DFT results

According to HSE06 hybrid DFT, monoclinic MgCdTeS (Cm, #8) has a ΔH_mix relative to MgCdS₂ (Cm) and MgCdTe₂ (Cm) of 13.84 meV/atom.